We ran PBEsol on Ta3Al3N8 (space group Pm) (on the lattice of Al3V3N8) and found that its theoretical smallest direct gap is 1.782 eV.
We ran optB88-vdW on TaNbO5 (space group P2/m) and found that its theoretical smallest direct gap is 2.631 eV.